ruthenium (space group No. 225), in uniaxial strain normal to (111), lateral lattice held | r²SCAN (remark: not checked against measurements; run without spin, though a magnetic state lies lower at the highest stress; in r2SCAN an instability sets in before the peak) | σ_ideal (uniaxial strain, first true-stress peak) 54.3 GPa | engineering strain corresponding to the ideal tensile strength 18 % | ideal-strength-to-longitudinal-modulus ratio (σ_ideal/M) 0.081
interstitial H in amorphous In-Sn oxide (In:Sn = 5:1), Fermi level at the conduction band minimum, against ½H2 | DD-PBE0 (remark: a learned potential made the glass; not checked against measurements; some of its traps are shallow in r2SCAN, and may ionise in a larger cell) | σ of the defect formation energy E^f over all sampled sites for q = -1 0.58 eV
h-boron nitride, complex formed by beryllium incorporated on the boron sublattice and beryllium incorporated on the boron sublattice (BeB–BeB), at the measured lattice, charge +1, spin 3/2, about C1 symmetry, nucleus: Be with 3 N at 1.54 to 1.58 Å, part of the defect, 1.58 Å from the atom with the most spin | HSE06 | smallest-magnitude principal ⁹Be hyperfine value 1.10 MHz | principal ⁹Be hyperfine coupling of middle magnitude 2.60 MHz | principal ⁹Be hyperfine coupling largest in magnitude 3.02 MHz
NiSi(010) surface step SiI3(ad) → SiI2(ad) + I(ad) (Ni/Si-terminated, cell edges b < a < c) | harmonic transition-state theory on RPBE//rev-vdW-DF2 | log10(k_rev/s⁻¹) at 300 °C, per site at unit coverages 3.0
cubic SrTiO3 (Pm-3m) with Ce on 12.5% of the Ti sites (2.1×10²¹ cm⁻³), periodic array of neutral dopants, at the undoped r2SCAN lattice, no spin-orbit coupling | r²SCAN (remark: not checked against measurements; forms that distort the whole host were lower) | mean energy of the Ce f level in the conduction band (above the valence band edge) 3.86 eV | bottom of the Ce f level in the conduction band (above the valence band edge) 3.26 eV | top of the Ce f level in the conduction band (above the valence band edge) 4.82 eV | filling of the Ce f level in the conduction band 0.0 % | share on Ce of the Ce f level in the conduction band 62 %
gaseous AlCl2(iPr-amd), name: dichloro(N,N'-diisopropylacetamidinato)aluminium | ωB97X-D3(BJ) | distance from central Al to ligand Cl 2.110 Å | distance from central Al to ligand N 1.895 Å | θ(Cl–Al–Cl) 115 ° | smallest chlorine–aluminum–nitrogen angle 115 ° | largest angle subtended at Al by Cl and N 117 ° | θ(N–Al–N) 70 °
Hf0.5Zr0.5O2 (orthorhombic, (100) orientation) on SiO2 (amorphous), O atom (bonded to 1 Si at 1.61 Å, 1 Zr at 2.17 Å and 1 Hf at 2.49 Å; 2.9 Å from the defect's centre; 0.2 Å into the amorphous SiO2 from the interface) at an O vacancy with added Cl (charge 0; spin moment 1 μB; 0.6 Å into the orthorhombic Hf0.5Zr0.5O2 from the interface) in a stack | PBEsol ΔSCF on HSE06 geometries (remark: atoms' shifts narrowly missed their lab check; one small model of the interface; the alloy is an ordered stand-in; the mean of any spin-split line; includes this model's interface dipole) | oxygen 1s binding-energy shift relative to the mean line inside defect-free orthorhombic Hf0.5Zr0.5O2 0.46 eV
ordered Hf0.5Zr0.5O2 (space group No. 7), complex formed by an interstitial hydrogen atom and tungsten incorporated on the hafnium sublattice (H_i–W_Hf), net spin 1 μB at charge 0 and 2 μB at charge -1, in a metastable form at charge 0 | HSE06 (remark: such energies were too low in their lab check) | vertical PL energy, conduction band electron captured by the defect at q = 0 0.58 eV | vertical absorption energy for exciting an electron from the defect at charge -1 to the conduction band 2.77 eV